DFT results

Calculations on the cleavage of the Si–O bond in Si(OH)<sub>3</sub>-OH by aqueous H<sub>3</sub>PO<sub>4</sub> (4 further explicit waters, etchant at 1 mol/L, associative path) with LC-ωPBE-D3(BJ)/SMD//B3LYP-D4 (remark: this method missed its lab check) yield a Gibbs energy of the reactant complex relative to the separated reactants (25 °C) of 9.9 kJ/mol, a Gibbs energy of the first transition state relative to the separated reactants (Si-O forms, 25 °C) of 66.7 kJ/mol, a Gibbs energy of the first intermediate relative to the separated reactants (adduct, 25 °C) of 54.9 kJ/mol, a Gibbs energy of the second transition state relative to the separated reactants (H transfer, 25 °C) of 61.7 kJ/mol, a Gibbs energy of the second intermediate relative to the separated reactants (adduct, 25 °C) of 57.7 kJ/mol and a Gibbs energy of the third intermediate relative to the separated reactants (adduct, 25 °C) of 47.3 kJ/mol.
Calculations on the aqueous cleavage of the Si-Ge bond of Si(OH)2F-GeH3 (a cluster model of SiGe) by OH⁻ (3 further explicit waters, etchant at 1 mol/L, associative path) with ωB97M-V/C-PCM//B3LYP-D4 (remark: this method missed its lab check) yield a Gibbs energy of the reactant complex relative to the separated reactants (25 °C) of -28.6 kJ/mol, a Gibbs energy of the first transition state relative to the separated reactants (Si-O forms, 25 °C) of 14.5 kJ/mol, a Gibbs energy of the first intermediate relative to the separated reactants (adduct, 25 °C) of -29.9 kJ/mol, a Gibbs energy of the second transition state relative to the separated reactants (Si-Ge breaks, 25 °C) of -27.6 kJ/mol, a Gibbs energy of the second intermediate relative to the separated reactants (with the bond broken and a new group on the center, 25 °C) of -59.4 kJ/mol and a Gibbs energy of the third transition state relative to the separated reactants (H transfer, 25 °C) of -42.9 kJ/mol.
Calculations on the acetic acid-aided breaking of the Si-N bond in Si(OH)<sub>3</sub>-N(SiH<sub>3</sub>)<sub>2</sub>, a cluster representing silicon nitride, by water in aqueous solution (3 further explicit waters, etchant at 1 mol/L, associative path) with LC-ωPBE-D3(BJ)/SMD//B3LYP-D4 (remark: this method missed its lab check) yield a Gibbs energy of the reactant complex relative to the separated reactants (25 °C) of 9.1 kJ/mol, a Gibbs energy of the first transition state relative to the separated reactants (Si-O forms, 25 °C) of 78.6 kJ/mol, a Gibbs energy of the intermediate relative to the separated reactants (adduct, 25 °C) of 53.2 kJ/mol and a Gibbs energy of the product complex relative to the separated reactants (25 °C) of -7.6 kJ/mol.
With r2SCAN-D4/SMD//B3LYP-D4, we obtain for aqueous silicon–hydrogen bond oxidation in the SiH(SiH<sub>3</sub>)<sub>2</sub>–H cluster model of Si with H<sub>2</sub>O<sub>2</sub> as the oxidizer (2 further explicit waters, etchant at 1 mol/L, multistep oxidation) (remark: this method missed its lab check) a Gibbs energy of the reactant complex relative to the separated reactants (25 °C) of 29.2 kJ/mol, a Gibbs energy of the first transition state relative to the separated reactants (Si-O forms, 25 °C) of 113.1 kJ/mol, a Gibbs energy of the intermediate relative to the separated reactants (adduct, 25 °C) of 104.4 kJ/mol, a Gibbs energy of the second transition state relative to the separated reactants (H-O forms, Si-H breaks and O-O breaks, 25 °C) of 105.4 kJ/mol and a Gibbs energy of the product complex relative to the separated reactants (25 °C) of -389.1 kJ/mol.
Calculations on aqueous-phase HCl attack cleaving the Ti–N linkage of the TiF<sub>3</sub>-NH<sub>2</sub> cluster representing an oxidized titanium nitride surface (3 further explicit waters, etchant at 1 mol/L, its parts already together, a path on which the metal first binds the new group) with PBE0-D3(BJ)/SMD//B3LYP-D4 (remark: this method missed its lab check; includes the metal's uptake of water; the metal may hold too few waters) yield a Gibbs energy of the reactant complex relative to the separated reactants (25 °C) of -97.3 kJ/mol, a Gibbs energy of the first transition state relative to the separated reactants (Ti-Cl forms and H transfer, 25 °C) of -51.1 kJ/mol, a Gibbs energy of the intermediate relative to the separated reactants (with the bond whole and a new group other than water on the metal, 25 °C) of -100.2 kJ/mol, a Gibbs energy of the second transition state relative to the separated reactants (Ti-N breaks, 25 °C) of -38.7 kJ/mol and a Gibbs energy of the product complex relative to the separated reactants (25 °C) of -116.2 kJ/mol.
With PBE0-D3(BJ)/SMD//B3LYP-D4, we obtain for the aqueous cleavage of the Ti-N bond of Ti(OOH)(OH)2-NHTi(OH)3 (a cluster model of titanium nitride in peroxide) by HCl (3 further explicit waters, etchant at 1 mol/L, its parts already together, a path on which the metal first binds the new group) (remark: this method missed its lab check; includes the metal's uptake of water; the metal may hold too few waters; forms with a further bridge, which can be much lower, were left out) a Gibbs energy of the reactant complex relative to the separated reactants (25 °C) of -43.8 kJ/mol, a Gibbs energy of the first transition state relative to the separated reactants (Ti-Cl forms, 25 °C) of -10.9 kJ/mol, a Gibbs energy of the intermediate relative to the separated reactants (with the bond whole and a new group other than water on the metal, 25 °C) of -11.9 kJ/mol and a Gibbs energy of the product complex relative to the separated reactants (25 °C) of -104.4 kJ/mol.
Calculations on the aqueous cleavage of the Si-O bond of SiF3-OSi(OH)3 (a cluster model of SiO2) by OH⁻ (no further explicit waters, etchant at 1 mol/L, associative path) with ωB97M-V/C-PCM//B3LYP-D4 (remark: this method missed its lab check; with so few waters the separated reactants lie too high, so the etchant seems too reactive) yield a Gibbs energy of the reactant complex relative to the separated reactants (25 °C) of -84.2 kJ/mol, a Gibbs energy of the first transition state relative to the separated reactants (Si-O forms and H transfer, 25 °C) of -80.6 kJ/mol, a Gibbs energy of the intermediate relative to the separated reactants (adduct, 25 °C) of -163.5 kJ/mol, a Gibbs energy of the second transition state relative to the separated reactants (Si-O breaks and H transfer, 25 °C) of -72.2 kJ/mol and a Gibbs energy of the product complex relative to the separated reactants (25 °C) of -118.3 kJ/mol.
With PBE0-D3(BJ)/SMD//B3LYP-D4, we obtain for the aqueous cleavage of the Si-N bond of SiH(OH)2-NHSiH3 (a cluster model of silicon nitride) by HF with H3O⁺ (3 further explicit waters, etchant at 1 mol/L, its parts already together, associative path) (remark: this method missed its lab check) a Gibbs energy of the reactant complex relative to the separated reactants (25 °C) of 9.9 kJ/mol.
Calculations on the aqueous cleavage of the Ge-O bond of Ge(OH)3-OGe(OH)3 (a cluster model of GeO2) by water (no further explicit waters, etchant at 1 mol/L, direct path with no adduct) with LC-ωPBE-D3(BJ)/SMD//B3LYP-D4 (remark: this method missed its lab check) yield a Gibbs energy of the reactant complex relative to the separated reactants (25 °C) of 9.3 kJ/mol, a Gibbs energy of the transition state relative to the separated reactants (Ge-O forms, Ge-O breaks and H transfer, 25 °C) of 108.0 kJ/mol and a Gibbs energy of the product complex relative to the separated reactants (25 °C) of 17.5 kJ/mol.
With LC-ωPBE-D3(BJ)/SMD//B3LYP-D4, we obtain for the wet-etch step in which H<sub>3</sub>PO<sub>4</sub> in water breaks the Ga-O bond of the Ga<sub>2</sub>O<sub>3</sub> cluster model Ga(OH)<sub>2</sub>(H<sub>2</sub>O)-OGa(OH)<sub>2</sub>(H<sub>2</sub>O) (3 further explicit waters, etchant at 1 mol/L, a path on which the metal first binds the new group) (remark: this method missed its lab check; includes the metal's uptake of water; the metal may hold too few waters; forms with a further bridge, which can be much lower, were left out) a Gibbs energy of the reactant complex relative to the separated reactants (25 °C) of -26.6 kJ/mol, a Gibbs energy of the first transition state relative to the separated reactants (Ga-O forms, 25 °C) of -4.9 kJ/mol, a Gibbs energy of the second transition state relative to the separated reactants (Ga-O breaks, 25 °C) of -17.7 kJ/mol and a Gibbs energy of the product complex relative to the separated reactants (25 °C) of -35.0 kJ/mol.
Calculations on the aqueous oxidation of the Si-H bond of SiH(OH)2-H by H2O2 (3 further explicit waters, etchant at 1 mol/L, one-step oxidation) with PBE0-D3(BJ)/SMD//B3LYP-D4 (remark: this method missed its lab check) yield a Gibbs energy of the reactant complex relative to the separated reactants (25 °C) of 17.4 kJ/mol, a Gibbs energy of the transition state relative to the separated reactants (Si-O forms, H-O forms, Si-H breaks and O-O breaks, 25 °C) of 108.7 kJ/mol and a Gibbs energy of the product complex relative to the separated reactants (25 °C) of -438.3 kJ/mol.
Calculations on the cleavage of the Zr–O bond by aqueous OH⁻ in the Zr(OH)<sub>2</sub>F-OZr(OH)<sub>3</sub> cluster model of ZrO<sub>2</sub> (3 further explicit waters, etchant at 1 mol/L, hydrolysis) with ωB97M-V/C-PCM//B3LYP-D4 (remark: this method missed its lab check; includes the metal's uptake of water; the metal may hold too few waters; forms with a further bridge, which can be much lower, were left out) yield a Gibbs energy of the reactant complex relative to the separated reactants (25 °C) of -196.1 kJ/mol and a Gibbs energy of the transition state relative to the separated reactants (Zr-O breaks, 25 °C) of -137.3 kJ/mol.
With r2SCAN-D4/SMD//B3LYP-D4, we obtain for the aqueous cleavage of the Si-C bond of Si(CH3)(OH)2-CH3 (a cluster model of a low-k organosilicate) by OH⁻ (3 further explicit waters, etchant at 1 mol/L, associative path) (remark: this method missed its lab check) a Gibbs energy of the reactant complex relative to the separated reactants (25 °C) of -5.1 kJ/mol, a Gibbs energy of the first transition state relative to the separated reactants (Si-O forms, 25 °C) of 62.9 kJ/mol, a Gibbs energy of the intermediate relative to the separated reactants (adduct, 25 °C) of 56.1 kJ/mol, a Gibbs energy of the second transition state relative to the separated reactants (Si-C breaks and H transfer, 25 °C) of 131.8 kJ/mol and a Gibbs energy of the product complex relative to the separated reactants (25 °C) of -100.9 kJ/mol.
Calculations on the cleavage of the Si–O bond by aqueous OH⁻ in the Si(OH)<sub>3</sub>-OSiH<sub>3</sub> cluster model of SiO<sub>2</sub> (6 further explicit waters, etchant at 1 mol/L, associative path) with PBE0-D3(BJ)/SMD//B3LYP-D4 (remark: this method missed its lab check) yield a Gibbs energy of the reactant complex relative to the separated reactants (25 °C) of -20.7 kJ/mol, a Gibbs energy of the first transition state relative to the separated reactants (Si-O forms and H transfer, 25 °C) of 39.4 kJ/mol, a Gibbs energy of the intermediate relative to the separated reactants (adduct, 25 °C) of 8.5 kJ/mol, a Gibbs energy of the second transition state relative to the separated reactants (Si-O breaks, 25 °C) of 31.3 kJ/mol and a Gibbs energy of the product complex relative to the separated reactants (25 °C) of -24.2 kJ/mol.
With r2SCAN-D4/SMD//B3LYP-D4, we obtain for H<sub>3</sub>PO<sub>4</sub>-assisted hydrolysis of the Si-O bond in the SiH(CH<sub>3</sub>)<sub>2</sub>-OSiH<sub>3</sub> cluster model of a silylated oxide or low-k film, in aqueous solution (3 further explicit waters, etchant at 1 mol/L, associative path) (remark: this method missed its lab check) a Gibbs energy of the reactant complex relative to the separated reactants (25 °C) of 19.8 kJ/mol, a Gibbs energy of the first transition state relative to the separated reactants (Si-O forms and 2 H transfers, 25 °C) of 92.5 kJ/mol, a Gibbs energy of the intermediate relative to the separated reactants (adduct, 25 °C) of 91.7 kJ/mol and a Gibbs energy of the product complex relative to the separated reactants (25 °C) of 29.5 kJ/mol.
With LC-ωPBE-D3(BJ)/SMD//B3LYP-D4, we obtain for the aqueous cleavage of the Si-Ge bond of SiH2(GeH3)-GeH3 (a cluster model of SiGe) by HF2⁻ (2 further explicit waters, etchant at 1 mol/L, associative path) (remark: this method missed its lab check) a Gibbs energy of the reactant complex relative to the separated reactants (25 °C) of 28.7 kJ/mol, a Gibbs energy of the first transition state relative to the separated reactants (Si-F forms, 25 °C) of 68.0 kJ/mol, a Gibbs energy of the first intermediate relative to the separated reactants (adduct, 25 °C) of 65.1 kJ/mol, a Gibbs energy of the second intermediate relative to the separated reactants (with the bond broken and a new group on the center, 25 °C) of 100.9 kJ/mol, a Gibbs energy of the third transition state relative to the separated reactants (Si-F forms and 2 H transfers, 25 °C) of 102.0 kJ/mol and a Gibbs energy of the product complex relative to the separated reactants (25 °C) of -45.2 kJ/mol.
Calculations on the Si-N cleavage reaction in silicon nitride wet etching by aqueous H<sub>2</sub>PO<sub>4</sub>⁻ (model cluster Si(NH<sub>2</sub>)F<sub>2</sub>-NHSiH<sub>3</sub>) (3 further explicit waters, etchant at 1 mol/L, associative path) with LC-ωPBE-D3(BJ)/SMD//B3LYP-D4 (remark: this method missed its lab check) yield a Gibbs energy of the reactant complex relative to the separated reactants (25 °C) of 19.2 kJ/mol, a Gibbs energy of the first transition state relative to the separated reactants (Si-O forms and H transfer, 25 °C) of 31.0 kJ/mol, a Gibbs energy of the first intermediate relative to the separated reactants (adduct, 25 °C) of -37.9 kJ/mol, a Gibbs energy of the second transition state relative to the separated reactants (Si-O forms, 25 °C) of -4.8 kJ/mol, a Gibbs energy of the second intermediate relative to the separated reactants (adduct, 25 °C) of -22.8 kJ/mol and a Gibbs energy of the third transition state relative to the separated reactants (H transfer, 25 °C) of -20.5 kJ/mol.
Calculations on peracetic acid (PAA) oxidation of the Si–Si bond of the Si model cluster Si(OH)<sub>3</sub>–SiH<sub>2</sub>OH in aqueous solution (3 further explicit waters, etchant at 1 mol/L, multistep oxidation) with ωB97M-V/C-PCM//B3LYP-D4 (remark: this method missed its lab check) yield a Gibbs energy of the reactant complex relative to the separated reactants (25 °C) of 14.5 kJ/mol, a Gibbs energy of the first transition state relative to the separated reactants (Si-O forms, 25 °C) of 98.2 kJ/mol, a Gibbs energy of the intermediate relative to the separated reactants (with the bond whole, 25 °C) of 55.7 kJ/mol, a Gibbs energy of the second transition state relative to the separated reactants (Si-O forms, Si-Si breaks and O-O breaks, 25 °C) of 73.5 kJ/mol and a Gibbs energy of the product complex relative to the separated reactants (25 °C) of -574.9 kJ/mol.
With ωB97M-V/C-PCM//B3LYP-D4, we obtain for the aqueous cleavage of the Si-Si bond of Si(SiH3)2F-SiH3 (a cluster model of silicon) by water (helped by H3PO4) (3 further explicit waters, etchant at 1 mol/L, associative path) (remark: this method missed its lab check) a Gibbs energy of the reactant complex relative to the separated reactants (25 °C) of 17.9 kJ/mol, a Gibbs energy of the first transition state relative to the separated reactants (Si-O forms and 2 H transfers, 25 °C) of 101.4 kJ/mol, a Gibbs energy of the first intermediate relative to the separated reactants (adduct, 25 °C) of 72.6 kJ/mol, a Gibbs energy of the second transition state relative to the separated reactants (Si-Si breaks, 25 °C) of 116.9 kJ/mol, a Gibbs energy of the second intermediate relative to the separated reactants (with the bond broken and a new group on the center, 25 °C) of 117.0 kJ/mol and a Gibbs energy of the third transition state relative to the separated reactants (2 H transfers, 25 °C) of 115.7 kJ/mol.
With ωB97M-V/C-PCM//B3LYP-D4, we obtain for aqueous-phase Si–O bond scission in the SiO<sub>2</sub> model cluster Si(OSiH<sub>3</sub>)<sub>3</sub>-OH by H2O with the assistance of ethylenediamine (EDA) (3 further explicit waters, etchant at 1 mol/L, associative path) (remark: this method missed its lab check) a Gibbs energy of the reactant complex relative to the separated reactants (25 °C) of -3.1 kJ/mol, a Gibbs energy of the first transition state relative to the separated reactants (Si-O forms and H transfer, 25 °C) of 41.8 kJ/mol, a Gibbs energy of the first intermediate relative to the separated reactants (adduct, 25 °C) of 36.0 kJ/mol, a Gibbs energy of the second intermediate relative to the separated reactants (adduct, 25 °C) of 25.6 kJ/mol, a Gibbs energy of the third transition state relative to the separated reactants (H transfer, 25 °C) of 44.5 kJ/mol and a Gibbs energy of the third intermediate relative to the separated reactants (adduct, 25 °C) of 36.5 kJ/mol.
Calculations on the Si–N bond-breaking reaction between HF<sub>2</sub>⁻ and SiF<sub>2</sub>-NH in the Si3N4 model ring SiF<sub>2</sub>NH(SiH<sub>2</sub>NH) under aqueous conditions (3 further explicit waters, etchant at 1 mol/L, associative path) with LC-ωPBE-D3(BJ)/SMD//B3LYP-D4 (remark: this method missed its lab check) yield a Gibbs energy of the reactant complex relative to the separated reactants (25 °C) of 29.8 kJ/mol, a Gibbs energy of the first intermediate relative to the separated reactants (adduct, 25 °C) of -6.8 kJ/mol, a Gibbs energy of the second transition state relative to the separated reactants (2 H transfers, 25 °C) of -11.2 kJ/mol, a Gibbs energy of the second intermediate relative to the separated reactants (adduct, 25 °C) of -66.4 kJ/mol, a Gibbs energy of the third intermediate relative to the separated reactants (adduct, 25 °C) of -67.8 kJ/mol and a Gibbs energy of the third transition state relative to the separated reactants (Si-N breaks, 25 °C) of -59.9 kJ/mol.
With PBE0-D3(BJ)/SMD//B3LYP-D4, we obtain for the aqueous cleavage of the Si-N bond of SiCl(OH)2-NHSiH3 (a cluster model of nitride with leftover Cl) by H2F3⁻ (3 further explicit waters, etchant at 1 mol/L, associative path) (remark: this method missed its lab check) a Gibbs energy of the reactant complex relative to the separated reactants (25 °C) of 5.2 kJ/mol, a Gibbs energy of the first transition state relative to the separated reactants (Si-F forms and H transfer, 25 °C) of 37.8 kJ/mol, a Gibbs energy of the first intermediate relative to the separated reactants (adduct, 25 °C) of 2.1 kJ/mol, a Gibbs energy of the second transition state relative to the separated reactants (H transfer, 25 °C) of 16.4 kJ/mol, a Gibbs energy of the second intermediate relative to the separated reactants (adduct, 25 °C) of -10.7 kJ/mol and a Gibbs energy of the third transition state relative to the separated reactants (Si-N breaks, 25 °C) of 2.5 kJ/mol.
Calculations on the aqueous cleavage of the Si-O bond of Si(OH)3-OSiH3 (a cluster model of SiO2) by H3PO4 with H3O⁺ (3 further explicit waters, etchant at 1 mol/L, its parts already together, associative path) with r2SCAN-D4/SMD//B3LYP-D4 (remark: this method missed its lab check) yield a Gibbs energy of the reactant complex relative to the separated reactants (25 °C) of 16.1 kJ/mol, a Gibbs energy of the first transition state relative to the separated reactants (Si-O forms and 2 H transfers, 25 °C) of 65.9 kJ/mol, a Gibbs energy of the first intermediate relative to the separated reactants (adduct, 25 °C) of 54.7 kJ/mol, a Gibbs energy of the second transition state relative to the separated reactants (H transfer, 25 °C) of 72.7 kJ/mol, a Gibbs energy of the second intermediate relative to the separated reactants (adduct, 25 °C) of 67.4 kJ/mol and a Gibbs energy of the third transition state relative to the separated reactants (Si-O breaks and H transfer, 25 °C) of 70.5 kJ/mol.
With ωB97M-V/SMD//B3LYP-D4, we obtain for the aqueous cleavage of the Si-F bond of Si(OH)3-F by OH⁻ (no further explicit waters, etchant at 1 mol/L, associative path) (remark: this method missed its lab check; with so few waters the separated reactants lie too high, so the etchant seems too reactive) a Gibbs energy of the reactant complex relative to the separated reactants (25 °C) of -66.8 kJ/mol, a Gibbs energy of the first transition state relative to the separated reactants (Si-O forms and H transfer, 25 °C) of -10.3 kJ/mol, a Gibbs energy of the intermediate relative to the separated reactants (adduct, 25 °C) of -73.0 kJ/mol, a Gibbs energy of the second transition state relative to the separated reactants (Si-F breaks, 25 °C) of -49.9 kJ/mol and a Gibbs energy of the product complex relative to the separated reactants (25 °C) of -63.8 kJ/mol.
Calculations on the aqueous cleavage of the Si-Si bond of SiH2(SiH3)-SiH3 (a cluster model of silicon) by HF2⁻ (no further explicit waters, etchant at 1 mol/L, associative path) with PBE0-D3(BJ)/SMD//B3LYP-D4 (remark: this method missed its lab check; with so few waters the separated reactants lie too high, so the etchant seems too reactive) yield a Gibbs energy of the reactant complex relative to the separated reactants (25 °C) of 29.9 kJ/mol, a Gibbs energy of the first transition state relative to the separated reactants (Si-F forms, 25 °C) of 76.8 kJ/mol, a Gibbs energy of the first intermediate relative to the separated reactants (adduct, 25 °C) of 52.7 kJ/mol, a Gibbs energy of the second intermediate relative to the separated reactants (with the bond broken and a new group on the center, 25 °C) of 82.2 kJ/mol and a Gibbs energy of the product complex relative to the separated reactants (25 °C) of -48.4 kJ/mol.
Calculations on Sn–O bond cleavage by F⁻ in the tin silicate cluster model SnF<sub>3</sub>-OSi(OH)<sub>3</sub> in aqueous solution (3 further explicit waters, etchant at 1 mol/L, a path on which the metal first binds the new group) with r2SCAN-D4/SMD//B3LYP-D4 (remark: this method missed its lab check; includes the metal's uptake of water; the metal may hold too few waters; forms with a further bridge, which can be much lower, were left out) yield a Gibbs energy of the reactant complex relative to the separated reactants (25 °C) of -162.5 kJ/mol, a Gibbs energy of the first transition state relative to the separated reactants (Sn-F forms and 2 H transfers, 25 °C) of -106.7 kJ/mol, a Gibbs energy of the first intermediate relative to the separated reactants (with the bond whole and a new group other than water on the metal, 25 °C) of -177.7 kJ/mol, a Gibbs energy of the second transition state relative to the separated reactants (H transfer, 25 °C) of -152.6 kJ/mol, a Gibbs energy of the second intermediate relative to the separated reactants (with the bond whole and a new group other than water on the metal, 25 °C) of -156.2 kJ/mol and a Gibbs energy of the product complex relative to the separated reactants (25 °C) of -163.2 kJ/mol.
Calculations on aqueous-phase silicon–oxygen bond scission by H<sub>3</sub>PO<sub>4</sub> in silicon oxynitride modeled as the SiF<sub>3</sub>-OSi(NH<sub>2</sub>)<sub>3</sub> cluster (3 further explicit waters, etchant at 1 mol/L, associative path) with PBE0-D3(BJ)/SMD//B3LYP-D4 (remark: this method missed its lab check) yield a Gibbs energy of the reactant complex relative to the separated reactants (25 °C) of -9.8 kJ/mol, a Gibbs energy of the first intermediate relative to the separated reactants (adduct, 25 °C) of -29.2 kJ/mol, a Gibbs energy of the second transition state relative to the separated reactants (Si-O forms, 25 °C) of -3.8 kJ/mol, a Gibbs energy of the second intermediate relative to the separated reactants (adduct, 25 °C) of -30.2 kJ/mol, a Gibbs energy of the third transition state relative to the separated reactants (2 H transfers, 25 °C) of -26.7 kJ/mol and a Gibbs energy of the third intermediate relative to the separated reactants (adduct, 25 °C) of -32.9 kJ/mol.
With ωB97M-V/C-PCM//B3LYP-D4, we obtain for Si-O hydrolysis of SiF<sub>3</sub>-OAl(OH)<sub>2</sub>(H<sub>2</sub>O)(aq) by H2O (Al silicate cluster) (3 further explicit waters, in pure water, associative path) (remark: this method missed its lab check; includes the metal's uptake of water; the metal may hold too few waters; forms with a further bridge, which can be much lower, were left out) a Gibbs energy of the reactant complex relative to the separated reactants (25 °C) of -20.7 kJ/mol, a Gibbs energy of the first transition state relative to the separated reactants (Si-O forms and H transfer, 25 °C) of 9.5 kJ/mol, a Gibbs energy of the first intermediate relative to the separated reactants (adduct, 25 °C) of -13.9 kJ/mol, a Gibbs energy of the second transition state relative to the separated reactants (H transfer, 25 °C) of 15.1 kJ/mol, a Gibbs energy of the second intermediate relative to the separated reactants (adduct, 25 °C) of 6.6 kJ/mol and a Gibbs energy of the third transition state relative to the separated reactants (Si-O breaks, 25 °C) of 18.1 kJ/mol.
With PBE0-D3(BJ)/SMD//B3LYP-D4, we obtain for the Si–N bond-breaking reaction between OH⁻ and Si(NH<sub>2</sub>)<sub>2</sub>-NH in the Si3N4 model ring Si(NH<sub>2</sub>)<sub>2</sub>NH(SiH<sub>2</sub>NH)<sub>3</sub> under aqueous conditions (3 further explicit waters, etchant at 1 mol/L, associative path) (remark: this method missed its lab check) a Gibbs energy of the reactant complex relative to the separated reactants (25 °C) of 25.0 kJ/mol, a Gibbs energy of the first transition state relative to the separated reactants (Si-O forms, 25 °C) of 64.6 kJ/mol, a Gibbs energy of the intermediate relative to the separated reactants (adduct, 25 °C) of 31.3 kJ/mol, a Gibbs energy of the second transition state relative to the separated reactants (Si-N breaks and H transfer, 25 °C) of 69.0 kJ/mol and a Gibbs energy of the product complex relative to the separated reactants (25 °C) of -23.4 kJ/mol.
With ωB97M-V/SMD//B3LYP-D4, we obtain for the cleavage of the Ge–O bond by aqueous HF<sub>2</sub>⁻ in the Ge(OH)<sub>3</sub>-OGe(OH)<sub>3</sub> cluster model of GeO<sub>2</sub> (1 further explicit water, etchant at 1 mol/L, associative path) (remark: this method missed its lab check; with so few waters the separated reactants lie too high, so the etchant seems too reactive) a Gibbs energy of the reactant complex relative to the separated reactants (25 °C) of -3.8 kJ/mol, a Gibbs energy of the first transition state relative to the separated reactants (Ge-F forms, 25 °C) of 11.3 kJ/mol, a Gibbs energy of the first intermediate relative to the separated reactants (adduct, 25 °C) of 0.9 kJ/mol, a Gibbs energy of the second intermediate relative to the separated reactants (adduct, 25 °C) of 8.2 kJ/mol, a Gibbs energy of the third transition state relative to the separated reactants (Ge-O breaks, 25 °C) of 18.0 kJ/mol and a Gibbs energy of the product complex relative to the separated reactants (25 °C) of -27.1 kJ/mol.
With ωB97M-V/SMD//B3LYP-D4, we obtain for the aqueous cleavage of the Ga-N bond of GaCl2(H2O)-NHGa(OH)2(H2O) (a cluster model of GaN) by H2O2 (keeping its O-O bond) (3 further explicit waters, etchant at 1 mol/L, a path on which the metal first binds the new group) (remark: this method missed its lab check; includes the metal's uptake of water; the metal may hold too few waters; forms with a further bridge, which can be much lower, were left out) a Gibbs energy of the reactant complex relative to the separated reactants (25 °C) of 4.6 kJ/mol, a Gibbs energy of the first transition state relative to the separated reactants (Ga-O forms and H transfer, 25 °C) of 28.5 kJ/mol, a Gibbs energy of the intermediate relative to the separated reactants (with the bond whole and a new group other than water on the metal, 25 °C) of 3.0 kJ/mol, a Gibbs energy of the second transition state relative to the separated reactants (Ga-N breaks, 25 °C) of 69.9 kJ/mol and a Gibbs energy of the product complex relative to the separated reactants (25 °C) of -3.6 kJ/mol.
Calculations on the wet-etch step in which H<sub>3</sub>PO<sub>4</sub> in water breaks the Si-O bond of the SiO<sub>2</sub> cluster model Si(OH)<sub>3</sub>-OSi(OH)<sub>3</sub> (2 further explicit waters, etchant at 1 mol/L, associative path) with r2SCAN-D4/SMD//B3LYP-D4 (remark: this method missed its lab check) yield a Gibbs energy of the reactant complex relative to the separated reactants (25 °C) of -8.6 kJ/mol, a Gibbs energy of the first transition state relative to the separated reactants (Si-O forms, 25 °C) of 36.1 kJ/mol, a Gibbs energy of the first intermediate relative to the separated reactants (adduct, 25 °C) of 32.6 kJ/mol, a Gibbs energy of the second transition state relative to the separated reactants (H transfer, 25 °C) of 54.2 kJ/mol, a Gibbs energy of the second intermediate relative to the separated reactants (adduct, 25 °C) of 48.7 kJ/mol and a Gibbs energy of the third transition state relative to the separated reactants (Si-O breaks, 25 °C) of 68.6 kJ/mol.